First-principles data

Crystal  System  Functional  Remark  Result
CHCHO(a) → C₂H₂(a) + O(a) on the Ru(101̄5) facet  -  harmonic transition-state theory on rev-vdW-DF2  this method missed its lab check on barriers  log10 of the rate constant of the forward reaction in s⁻¹ at 200 °C 6.9; log10 of the rate constant of the forward reaction in s⁻¹ at 300 °C 8.0; log10 of the rate constant of the forward reaction in s⁻¹ at 400 °C 8.7; log₁₀(k_−1/s⁻¹), reverse step, per site with θ = 1 for each reacting adsorbate, T = 300 °C -2.8
elementary step H₂* → 2H* on Mo(110) with a Cl precoverage of 5.3 × 10¹⁴ atoms/cm²  A = 1.12 nm²  harmonic transition-state theory on r2SCAN+rVV10//rev-vdW-DF2  the same calculation in rev-vdW-DF2 missed its lab check on clean surfaces' barriers  log10 of the rate constant of the forward reaction in s⁻¹ at 200 °C 13.0; log10 of the rate constant of the forward reaction in s⁻¹ at 300 °C 13.1; log10 of the rate constant of the forward reaction in s⁻¹ at 400 °C 13.0; log₁₀(k_−1/s⁻¹), reverse step, per site with θ = 1 for each reacting adsorbate, T = 300 °C 3.9; log10 of the reactive sticking probability at 300 °C, assuming no blocking by the layer -0.2